- orthorhombic RbAgPu2S4 in Cmcm, #63: r²SCAN+rVV10 hole effective mass along [010] 0.56 m_0, effective mass of holes in the c direction 0.62 m_0, effective mass of holes in the a direction 0.77 m_0
- rhombohedral Ba2CaNi3F12 in R-3m, #166: r²SCAN+U effective mass of holes in the a–b plane 2.2 m_0, effective mass of holes in the c direction 23 m_0
- trigonal Bi4SnTe7 in P-3m1, #164: r²SCAN+rVV10 effective mass of holes in the a–b plane 0.28 m_0, effective mass of holes in the c direction 0.49 m_0
- Ruddlesden-Popper La2CoO4 in I4/mmm, #139: r²SCAN+U effective mass of holes in the a–b plane 0.66 m_0
- trigonal ScAlIrO6 in P-31c, #163: DFT-r2SCAN effective mass of holes in the a–b plane 12 m_0, effective mass of holes in the c direction 7.5 m_0
- monoclinic K2Sb4S7 in C2/c, #15: r²SCAN+rVV10 hole eff. mass (8° from c) 1.2 m_0, m* of holes at 8° from the normal to (100) 2.9 m_0, hole effective mass along [010] 5.5 m_0
- triclinic KLi3GeO4 in P-1, #2: DFT-r2SCAN hole mass 21° off [1−11] 5.4 m_0, m* of holes at 18° from the normal to (100) 6.0 m_0, hole mass 7° off [011] 6.9 m_0
- Li3AlSb2 in Ibam: DFT-r2SCAN effective mass of holes in the c direction 0.27 m_0, effective mass of holes in the a direction 0.42 m_0, hole effective mass along [010] 0.85 m_0
- SrCa2F7 in Cm: DFT-r2SCAN mh at 3° to [100] 6.4 m_0, hole effective mass along [010] 9.6 m_0, effective hole mass along a direction tilted 3° from the normal to the a–b plane 14 m_0
- triclinic C10H18CuN6S2 in P-1, #2: r²SCAN+rVV10 hole effective mass at 12° from the b axis 14 m_0
- triclinic C15H10N4O2 in P-1, #2: r²SCAN+rVV10 hole mass 17° off [10−1] 7.5 m_0, hole mass 30° off [1−11] 19 m_0, hole mass 18° off [110] 33 m_0
- monoclinic BaCmCl5 in C2/c, #15: r²SCAN+rVV10 hole mass 18° off [10−1] 0.90 m_0, hole mass 5° off [101] 1.8 m_0, hole effective mass along [010] 6.4 m_0
- MnH2Se2O8 in P21/c: r²SCAN+U m* of holes at 22° from the normal to (100) 17 m_0, hole effective mass along [010] 18 m_0
- tetragonal Rb4VS4 in P42/nmc, #137: r²SCAN+rVV10 effective mass of holes in the a–b plane 9.5 m_0, effective mass of holes in the c direction 9.9 m_0
- orthorhombic BSF in Amm2, #38: r²SCAN+rVV10 effective mass of holes in the a direction 0.39 m_0, effective mass of holes in the c direction 2.1 m_0, hole effective mass along [010] 2.2 m_0
- tetragonal RbMg4Sb2As in P4/mmm, #123: r²SCAN+rVV10 effective mass of holes in the a–b plane 0.80 m_0, effective mass of holes in the c direction 0.39 m_0